DFT results

Compound & Case & Functional & Remark & Result \\
\hline
bare Mo(110) & surface Mo atom (bonded to 10 Mo, and to C and Pt of the adsorbate; level with the adsorbate-free surface's top heavy atom) beside intact adsorbed Pt(MeCp)Me3, coverage 0.89 per nm² & PBEsol ΔSCF on r2SCAN+rVV10 geometries & its lab check passed, but had no case like this; partly dissociated, with a bond stretched by over 18% & core-level Mo 3d5/2 binding energy (from the Fermi level, calibrated to one measured line) 227.84 eV; core-level Mo 3d5/2 binding-energy shift (relative to the substrate's own line) -0.06 eV \\
bare, unpassivated (110) RuAl & Mo atom (in Cl4Mo; bonded to 4 Cl, and to 2 Ru and Al of the surface) of reacted MoCl5 (split into Cl4Mo (on Al and Ru) and Cl (on Al and Ru)), at a coverage of 1.00/nm² & r2SCAN ΔSCF on r2SCAN+rVV10 geometries & its lab check passed, but had no case like this; its calibration, in a metal, may not carry over; other products may be lower; about the mean of a spin-split line; less sure for a transition metal in a compound & core-level Mo 3d5/2 binding energy (from the Fermi level, calibrated to one measured line) 228.44 eV \\
metal-insulator-metal stack (amorphous Al2O3, Mo(110) electrodes, O excess of 6.2 atoms/nm²) & Mo atom (bonded to 3 O at 2.13 to 2.23 Å and 6 Mo at 2.57 to 3.39 Å; in the electrode's outer plane) in a stack & LAK ΔSCF on r2SCAN geometries & atoms' shifts narrowly missed their lab check; one small model of the interface; the stack has a lower, rebuilt form & core-level Mo 3d5/2 binding energy (from the Fermi level, calibrated to one measured line) 228.60 eV; core-level Mo 3d binding-energy shift (relative to the mean line inside the electrode) 0.49 eV \\
bare (-111) surface of monoclinic HfO2 & Mo atom (in F5Mo; bonded to 5 F, and to 2 O of the surface) of the adsorbed product of the step MoF6 → MoF5* + F*, at a coverage of 0.76/nm² & PBEsol ΔSCF on r2SCAN+rVV10 geometries & its lab check passed, but had no case like this; its calibration, in a metal, may not carry over; the product may have lower forms; less sure, as electrons probably drifted into a level that the hole pulls down; functionals disagree widely; less sure for a transition metal in a compound & core-level Mo 3d5/2 binding energy (from the vacuum level of the adsorbate-free surface, calibrated to one measured line) 238.66 eV \\